When SrAg2TiF8 (P2/m) is calculated with r2SCAN, the E_hull is 64 meV per atom, the E_coh per atom is 4.55 eV/atom and the crystal density is 4.68 g/cm^3.